First-principles data

[r2SCAN+rVV10] triclinic C20H14ClNO2 (space group P-1, No. 2): conduction-band effective mass = 13.00 m_0
[r2SCAN+rVV10] triclinic UTe2Br2 (space group P-1, No. 2): conduction-band effective mass = 9.90 m_0
[r2SCAN+rVV10] C8H7N3O (space group P21/c): conduction-band effective mass = 9.70 m_0
[r2SCAN+rVV10] triclinic CaMo2O5(SeO3)2 (space group P-1, No. 2): conduction-band effective mass = 7.50 m_0
[r2SCAN+rVV10] CuZnBr4 (space group I-4): conduction-band effective mass = 5.30 m_0
[r2SCAN+U] KFeMo2O8 (space group P-3m1): conduction-band effective mass = 3.30 m_0
[r2SCAN+rVV10] rhombohedral Cs4CdCl6 (space group R-3c, No. 167): conduction-band effective mass = 0.52 m_0
[r2SCAN+U] orthorhombic LiMnCr2F8 (space group Cmm2, No. 35): conduction-band effective mass = 5.60 m_0
[r2SCAN+rVV10] orthorhombic Ca5Sb2As2 (space group Cmce, No. 64): conduction-band effective mass = 0.65 m_0
[r2SCAN+rVV10] Ra2NF (space group R-3m): conduction-band effective mass = 0.54 m_0
[r2SCAN] KCaVO4 (space group Cmcm): conduction-band effective mass = 2.00 m_0
[r2SCAN] TlCaO2Br (space group P21/m): conduction-band effective mass = 0.57 m_0
[r2SCAN+U] cubic Sr2FeOsO6 (space group Fm-3m, No. 225): conduction-band effective mass = 1.60 m_0
[r2SCAN] orthorhombic RbSrPdF6 (space group Imma, No. 74): conduction-band effective mass = 3.70 m_0
[r2SCAN+rVV10] monoclinic TlSbCl6 (space group C2/c, No. 15): conduction-band effective mass = 4.40 m_0
[r2SCAN] orthorhombic Li3RhH6 (space group Pnma, No. 62): conduction-band effective mass = 0.50 m_0
[r2SCAN+rVV10] tetragonal Mg2SiSe4 (space group I-42m, No. 121): conduction-band effective mass = 0.92 m_0
[r2SCAN] orthorhombic BaSrSi (space group Pnma, No. 62): conduction-band effective mass = 0.18 m_0
[r2SCAN] FrClF3 (space group I4/mmm): conduction-band effective mass = 4.20 m_0
[r2SCAN] orthorhombic MgGaON (space group Pca21, No. 29): conduction-band effective mass = 0.27 m_0
[r2SCAN+U] monoclinic Ag2CrO2(PO4) (space group C2/m, No. 12): conduction-band effective mass = 8.20 m_0
[r2SCAN+rVV10] CuC4N10H10Cl2 (space group P-1): conduction-band effective mass = 23.00 m_0
[r2SCAN+rVV10] trigonal HfMo2O8 (space group P-3m1, No. 164): conduction-band effective mass = 1.10 m_0
[r2SCAN+rVV10] rhombohedral K4Y3ScSe8 (space group R-3m, No. 166): conduction-band effective mass = 0.78 m_0
[r2SCAN+rVV10] orthorhombic SrSnSe2 (space group Pmn21, No. 31): conduction-band effective mass = 0.26 m_0
[r2SCAN+U] monoclinic Sr2Co2O5 (space group C2, No. 5): conduction-band effective mass = 21.00 m_0
[r2SCAN+rVV10] rhombohedral AgPuCl6 (space group R-3, No. 148): conduction-band effective mass = 27.00 m_0
[r2SCAN] NaCuUSe3 (space group Cmcm): conduction-band effective mass = 2.70 m_0
[r2SCAN+rVV10] monoclinic SnGeO3 (space group P21/c, No. 14): conduction-band effective mass = 0.59 m_0
[r2SCAN+rVV10] monoclinic C16H18O4 (space group P21/c, No. 14): conduction-band effective mass = 1.90 m_0
[r2SCAN] ErCrO4(OH) (space group P21/c): conduction-band effective mass = 13.00 m_0
[r2SCAN+rVV10] trigonal TlBiMgBr6 (space group P-31c, No. 163): conduction-band effective mass = 0.91 m_0